YTi6Rh3 (space group Pmma) | r2SCAN meta-GGA | formation energy -0.58 eV/atom
LaUO4 (space group R-3m, #166) | r2SCAN meta-GGA | formation energy -3.75 eV/atom
ThRh (space group Cmcm, #63) | r2SCAN meta-GGA | formation energy -1.00 eV/atom [experimental value: formation enthalpy -1.205 eV/atom (orthorhombic, 298 K)]
CaMg2Pt (space group Cmcm, #63) | r2SCAN meta-GGA | formation energy -0.68 eV/atom
BaCe4Rh5 (space group Cmcm, #63) | DFT (PBE) | formation energy -0.63 eV/atom
Li2PdF6 (space group P-31m, #162) | r2SCAN meta-GGA | formation energy -2.28 eV/atom
K2Pt2Sn (space group Immm, #71) | DFT (PBE) | formation energy -0.30 eV/atom
DyPdAuSi2 (space group I-4m2, #119) | r2SCAN meta-GGA | formation energy -0.81 eV/atom
fluorite-type SrCl2 | r2SCAN meta-GGA | formation energy -2.85 eV/atom [experimental value: formation enthalpy -2.8808 eV/atom (298.15 K)]
Th2Ru2Pb (space group Cmmm, #65) | r2SCAN meta-GGA | formation energy -0.54 eV/atom
La5Tl2 (space group I4/mmm, #139) | DFT (PBE) | formation energy -0.25 eV/atom
Mo2TcC3 (space group P-62m, #189) | r2SCAN meta-GGA | formation energy -0.11 eV/atom